First-principles data

rev-vdW-DF2 gives Hf2CSi in Pmn21, orthorhombic a theoretical band gap E_g of 0.00 eV.
TM gives BeCd3Se2Te2 in C2 a theoretical band gap E_g of 1.29 eV.
HSE predicts that CdYZn4 in P6/mmm, hexagonal has a theoretical band gap E_g of 0.00 eV.
HSE gives Li3InAl2Se6 in I-4, tetragonal a theoretical band gap E_g of 3.37 eV.